Formula; Space group; System; Method; Remark; Mean electron mass [electron masses]; expt.
Al1 In2 Se2 Te1; Cm, monoclinic; -3% isotropic strain within the (001) plane; r2SCAN+D3(BJ); -; 0.39; -
CHN5O3; Cc, monoclinic; uniaxially strained by -0.8% along [001]; r2SCAN+rVV10; doubtful; 7.45; -
Mo1 Se6 W2; P-6m2, hexagonal; -; HSE06+D3; -; 0.54; -
Cd1 Cl2 Mg1; C2/m, monoclinic; -; DFT (LDA); doubtful; 0.18; -
As2 O6 Pb1; P-31m, trigonal; -; DFT-HSE06; -; 0.36; -
PbSb2O6 (lead metaantimonate); P-31m, trigonal; -; DFT-PBEsol; -; 0.40; -
MnZnSc4Se8; F-43m; -; mBJ; -; 0.36; -
ilmenite-type MgGeO3; R-3; -1.5% uniaxial strain along [1-100]; DFT-PBEsol; -; 0.34; -
C3H3ClN2O3; P21/m, monoclinic; -; r2SCAN+rVV10; -; 3.79; -
Al1 F1 N1; C2/m, monoclinic; -; optB86b-vdW; doubtful; 0.66; -
Al1 Na1 Te2; P-3m1, trigonal; -; PBEsol+D3(BJ); -; 0.29; -
Sr3V2O8 (strontium orthovanadate); R-3m, rhombohedral; +2% biaxial strain in (10-10), no Poisson relaxation; DFT (LDA); doubtful; 1.80; -
Ti2PdS6; P-1; -; rev-vdW-DF2; doubtful: the gap is so narrow that the bands may be inverted; 0.32; -
Br1 H3 Li1 N1; P21, monoclinic; fixed LiH3NI cell; HSE06+D3; -; 0.47; -
9R-zinc(II) sulfide; -; -; MS2; -; 0.19; ZnS (phase not stated): electron mass 0.28 m_e (at Γ)
NiPtO4; P-3m1; -2% uniaxial strain along [0001]; TM; doubtful: the gap is so narrow that the bands may be inverted; 1.13; -